First-principles data

Formula & Case & Theory & Remark & Result \\
\hline
AlN(0001) slab in which three of every four top aluminum atoms carry NH2 and the fourth carries NH3 & Mo(CO)6 adsorbed, 1.00 nm² of surface per supercell & transition-state theory on ωB97M-V//r2SCAN+rVV10 & not checked against measurements; the polar slab has an unscreened field & log10(k_des/s⁻¹) for molecular desorption at 150 °C 11.8; log10(k_des/s⁻¹) for molecular desorption at 250 °C 12.7 \\
bare ruthenium(0001) & bis(2,4-dimethylpentadienyl)ruthenium adsorbed on a full inhibitor layer of acetic acid (bound by AcOH → C2H3O2* + ½ H2; 7.6 per nm²), 1.57 nm² of surface per supercell & transition-state theory on optB88-vdW//r2SCAN+rVV10 & not checked against measurements; with estimated vibrations & log10(k_des/s⁻¹) for molecular desorption at 150 °C 12.3 \\